First-principles data

crystal; space group; method; average volume per atom [Å3/atom]
Sr2ZrSnO6; No. 225; PET-OMat-S (machine-learned potential); 14.2